Simulation summary

A neutral V(Pd) center (site 2 of 4) in intermetallic YZr₂Pd₉ (space group P4/mmm, #123) (24-atom cell, from the pure elements) was studied in optB88-vdW (remark: doubtful: it includes the strain energy of another functional's geometry), where its defect formation energy equals 2.2 eV.
Within PBEsol+D3(BJ), a Tl(In) center in InGaSe₂ (indium gallium selenide) (space group Pmma, #51) (1 in 8) (remark: doubtful: it includes the strain energy of another functional's geometry) is found to have a substitution energy E_sub of 0.6 eV.
Within PBEsol, intermetallic MnRh₆Cd₃In₂ (space group Cmmm, #65) is found to have a computed band-gap energy of 0.0 eV.
Within LDA, a (100) slab of CsTlCu₂Cl₄ (cesium thallium copper chloride) (space group I222, #23) (14.7 Å film) is found to have an ionization potential of 5.7 eV.
A neutral V(Zn) center (next to 7 Ga and 3 Zn) in intermetallic LaZn₅Ga₇ (space group C2, #5) (26-atom cell, from the pure elements) was studied in PBEsol (remark: doubtful), where its defect formation energy equals -0.1 eV.
A neutral V(Ta) center in La₂TaN₃O (space group Immm, #71) (35-atom cell) was studied in r2SCAN, where its maximum local spin moment equals 0.703 Bohr magnetons.
Within HSE06, a neutral V(Sb) center (site 4 of 4) in In₆AlSb₇ (indium aluminum antimonide) (space group I-4m2, #119) (28-atom cell, from the pure elements) (remark: doubtful: it includes the strain energy of another functional's geometry) is found to have a defect formation energy of 2.4 eV.
A (11-20) slab of LaAuGe (lanthanum gold germanide) (space group P-6m2, #187) (8.8 Å film) was studied in HSE06, where its E_vac − EF equals 3.5 eV.